Task: estimate the HSE06 result for Au3VSe4 [P-43m] (+1.5% biaxial strain in the (110) plane) (remark: without LO-TO splitting).
Answer: maximum zone-center phonon frequency (no LO-TO splitting) 301 cm-1

Task: estimate the GGA-PBEsol result for trigonal BaTiV₂O₈ [P3̄m1].
Answer: lowest ω_opt(Γ) (< 0 if imaginary) 27.01 cm-1, ⟨ε∞⟩ 4.702, long-wavelength refractive index n∞ averaged over polarisation directions 2.168 and birefringence (ne − no) -0.163

Task: estimate the r²SCAN result for rhombohedral Mn₂FeMoO₆ [R3] (remark: doubtful).
Answer: mean atomic volume 10.4 Å³/atom

Task: estimate the GGA-PBEsol result for Zn4InGaO7 [P63/mmc] (-2.4% biaxial strain in the (0001) plane).
Answer: strain energy per atom 11.98 meV/atom and average in-plane stress (tensile positive) -7.054 GPa

Task: estimate the LDA+U result for monoclinic VPb₂Br₆ [C2/m].
Answer: net magnetic moment μ 0.33 μ_B/atom

Task: estimate the r²SCAN result for tetragonal YTiRu₂ [P4/mmm].
Answer: basal-plane resistivity scaling figure of merit (ρ0λ) 10.87 10⁻¹⁶ Ω m² and ρ0λ along c 12.28 10⁻¹⁶ Ω m²

Q: What does LDA give for HfIn3N4 [Pm-3m] (-0.8% biaxial strain in the (110) plane)?
A: The average DOS within approximately ±0.2 eV of the Fermi level is 0.262 states/eV per atom.

Q: What does WC give for tetragonal Hf₄GaP [I422]?
A: The average DOS within approximately ±0.2 eV of the Fermi level is 0.415 states/eV per atom.

Q: What does HSE06 give for monoclinic Li₂YBiTe₄ [P2/m]?
A: The lowest ω_opt(Γ) (< 0 if imaginary) is 30.78 cm-1.

Task: estimate the HSE06 result for monoclinic Li₃TaSe₃S [Cm].
Answer: average nearest-neighbor distance at the 4-coordinate Li site 2.563 Å

Task: estimate the HSE06 result for tetragonal ZrNiGe₂ [P4/nmm].
Answer: theoretical energy gap 0.00 eV

Task: estimate the HSE06 result for tetragonal TaPt₃Zn₂ [P4/mmm].
Answer: E_form -0.74 eV per atom

Q: What does r2SCAN+D3(BJ) give for cubic K₂HfTeO₆ [Fm3̄m] (-2.4% [001] uniaxial strain) (remark: without LO-TO splitting)?
A: The maximum zone-center phonon frequency (no LO-TO splitting) is 899 cm-1.

Q: What does GGA-PBEsol give for tetragonal ordered In₂SnTe₀.₅S₀.₅ [I4̄]?
A: The lowest ω_opt(Γ) (< 0 if imaginary) is 33.95 cm-1.

Task: estimate the GGA-PBEsol result for ZrTiMn4 [F-43m].
Answer: stiffness matrix element C44 59.95 GPa, maximum local spin moment 0.697 Bohr magnetons, Poisson's ratio νH in the Hill approximation 0.380, speed of sound (longitudinal, polycrystalline) 6.112 km s⁻¹, transverse wave speed cT in a polycrystalline solid 2.693 km s⁻¹ and Debye temperature ΘD from the average sound velocity 384.2 K

Task: estimate the HSE06 result for orthorhombic La₂IrPd [Amm2].
Answer: mean atomic volume 24.6 Å³/atom

Q: What does HSE06 give for hexagonal MnIn [P6/mmm] (-1% [112̄0] uniaxial strain)?
A: The average DOS within approximately ±0.2 eV of the Fermi level is 0.443 states/eV per atom, the spin polarization ratio near the Fermi energy is -26.08 %, the maximum local spin moment is 4.244 Bohr magnetons, the strain energy per atom is 0.576 meV/atom and the σ (uniaxial, tension positive) is -0.882 GPa.

Task: estimate the DD-RSH-CAM result for rhombohedral ordered Mg₀.₅Hg₀.₅O [R3̄m] (-1% [11̄00] uniaxial strain).
Answer: theoretical minimum direct energy gap 4.647 eV

Task: estimate the TM result for tetragonal Cd₄SnTe₅ [I4/mmm].
Answer: average DOS within approximately ±0.2 eV of the Fermi level 0.256 states/eV per atom

Task: estimate the GGA-PBEsol result for monoclinic Ca₃Mg₃N₄ [C2].
Answer: average electron effective mass 0.16 mₑ

Task: estimate the DD-RSH-CAM result for cubic beryllium telluride [F4̄3m] (-0.5% [001] uniaxial strain).
Answer: theoretical minimum direct energy gap 4.616 eV
Experimentally, unstrained BeTe (F-43m) has a smallest direct gap of 4.1 eV (298 K).

Q: What does HSEsol give for triclinic ordered Si₀.₅Sn₀.₁₂₅Ge₀.₃₇₅ [P1]?
A: The theoretical energy gap is 0.91 eV.

Task: estimate the r²SCAN result for tetragonal Rb₂PI₅ [I4mm] (remark: without LO-TO splitting).
Answer: maximum zone-center phonon frequency (no LO-TO splitting) 331 cm-1

Q: What does HSE06 give for tetragonal ordered Mg₀.₂Zn₀.₈O [I4̄]?
A: The theoretical energy gap is 2.93 eV.
Measurements on Mg0.2Zn0.8O (alloy, wurtzite, P63mc) find an optical gap of 3.75 eV (film, 300 K, nominal composition, Mg fraction 0.1725 by EDX, Tauc plot of absorption).